Calculated properties

Compound, Symmetry, Method, Result
LiCuAl2Ge4N8, #1, HSE06, calculated bandgap energy 2.73 eV
Cu3Te2Se(0001) slab, #164, r2SCAN, E_vac − EF 5.04 eV
TiNb3S6, #182, r2SCAN+rVV10, mean atomic volume 18.0 Å³ per atom
Ca2Hf3O8(100) slab, #12, r2SCAN, E_surf 0.83 J m-2